## Mo4TaW3 (Pmm2)
r2SCAN meta-GGA results
electronic DOS in a window of about ±0.2 eV centered on the Fermi energy: 0.441 states/eV per atom

## SSeTe4Zr3 (P3m1), -1% isotropic strain within the (0001) plane
HSE06 hybrid DFT results
electronic DOS in a window of about ±0.2 eV centered on the Fermi energy: 0.117 states/eV per atom

## In2Te (Cmcm), (100) in-plane biaxial strain of +2%, no out-of-plane cell relaxation
vdW-DF-cx results
electronic DOS in a window of about ±0.2 eV centered on the Fermi energy: 0.414 states/eV per atom
total energy per atom referenced to zero strain: 4.980 meV per atom
mean biaxial stress (tension positive): 1.189 GPa

## CoIr3W2 (R-3m)
r2SCAN meta-GGA results
remark: not the ground state
electronic DOS in a window of about ±0.2 eV centered on the Fermi energy: 1.019 states/eV per atom
degree of spin polarisation around E_F: -39.54 %
maximum atom-resolved spin moment: 1.673 μ_B

## PdPt6Ti (P4/mmm), 5 GPa
r2SCAN meta-GGA results
electronic DOS in a window of about ±0.2 eV centered on the Fermi energy: 0.843 states/eV per atom

## AgBiTe2 (R-3m)
DFT (PBEsol) results
electronic DOS in a window of about ±0.2 eV centered on the Fermi energy: 0.183 states/eV per atom
mean Fermi velocity ⟨v_F⟩: 5.782 10⁵ m/s
G_H: 20.79 GPa
Hill Young's modulus E_H: 55.82 GPa
elastic stiffness coefficient c11: 87.45 GPa
elastic stiffness coefficient c12: 43.07 GPa

## HfN2Nb (P63/mmc), in the unit cell of HfZrN2
PBEsol+SOC results
remark: doubtful
electronic DOS in a window of about ±0.2 eV centered on the Fermi energy: 0.583 states/eV per atom

## A15 V3Pd (Pm-3n)
r2SCAN meta-GGA results
electronic DOS in a window of about ±0.2 eV centered on the Fermi energy: 1.502 states/eV per atom

## AuTi7 (P4/mmm)
HSE12s results
electronic DOS in a window of about ±0.2 eV centered on the Fermi energy: 0.852 states/eV per atom

## epsilon-Cu3Sn (Pmmn), -3.6% isotropic strain within the (010) plane
DFT (PBEsol) results
electronic DOS in a window of about ±0.2 eV centered on the Fermi energy: 0.242 states/eV per atom
mean biaxial stress (tension positive): -6.390 GPa

## AsNi2 (P4/nmm)
N12-SX results
electronic DOS in a window of about ±0.2 eV centered on the Fermi energy: 0.489 states/eV per atom

## Ni3Ti (Pm-3m), in the unit cell of TiIr3
r2SCAN meta-GGA results
remark: doubtful: the average over energy may be far from the value at the Fermi level itself, and can even change the other way
electronic DOS in a window of about ±0.2 eV centered on the Fermi energy: 0.776 states/eV per atom
mean Fermi velocity ⟨v_F⟩: 1.333 10⁵ m/s

## Cr3MnSn2 (P4mm)
DFT (PBEsol) results
electronic DOS in a window of about ±0.2 eV centered on the Fermi energy: 1.016 states/eV per atom
G_H: 83.79 GPa
Hill Young's modulus E_H: 219.9 GPa
elastic stiffness coefficient c11: 301.7 GPa
elastic stiffness coefficient c12: 124.2 GPa
elastic stiffness coefficient c13: 160.3 GPa

## CN2Nb2V (Cm)
BLYP results
electronic DOS in a window of about ±0.2 eV centered on the Fermi energy: 0.503 states/eV per atom

## MnTi4 (I4/m)
HSE03 results
electronic DOS in a window of about ±0.2 eV centered on the Fermi energy: 0.878 states/eV per atom

## CaGeLa2N (P4/mmm), in the unit cell of CaLa2SnN
rev-vdW-DF2 results
electronic DOS in a window of about ±0.2 eV centered on the Fermi energy: 0.450 states/eV per atom